{"formula": "MgCdHg₂Te₄", "sg": "#111", "xc": "HISS", "harmonic average of the effective mass of holes over crystal directions [m_e]": 0.212, "E_mix (ref. MgCd₃Te₄ and MgHg₃Te₄, both P4̄3m) [meV atom⁻¹]": 1.459}
{"formula": "CsKPbF6", "sg": "P3m1", "xc": "DFT (LDA)", "CBM effective mass [m_e]": 0.80}
{"formula": "AuPt₂Zn", "sg": "#119", "case": "-2% biaxial strain in the (001) plane", "xc": "DFT (r2SCAN)", "lowest zone-centre optic mode frequency (negative when imaginary) [cm⁻¹]": 82.26}
{"formula": "Ag₂BiGaO₄", "sg": "#164", "xc": "DFT (PBEsol)", "CBM effective mass [m_e]": 0.38}
{"formula": "ScInPbI6", "sg": "P312", "xc": "r²SCANh", "theoretical band gap [eV]": 2.8}
{"formula": "ordered Cd₀.₂₅Hg₀.₇₅Te", "sg": "#160", "case": "at 0.5 GPa", "xc": "DFT (r2SCAN)", "remark": "without LO-TO splitting", "top zone-centre optical mode [cm⁻¹]": 149}
{"formula": "SrPb₅Te₆", "sg": "#12", "xc": "r²SCAN+rVV10", "theoretical band gap [eV]": 1.4}
{"formula": "Ta6Cr2MoCo3", "sg": "Immm", "xc": "r²SCAN+rVV10", "formation energy [eV/atom]": -0.1}